We ran B3LYP-D4/C-PCM with no outer waters on the aqueous species Co(H$_3$SiO$_4$)(H$_2$O)$_5$⁺ (octahedral, quartet, ligand bound by 1 O, protonated at O ×3; ligand, in any protonation state: silicate) and found that its Co-O(ligand) coordination bond length is 2.004 Å, its shortest Co–O(aqua) bond length is 2.142 Å and its longest Co–OH2 bond length is 2.166 Å.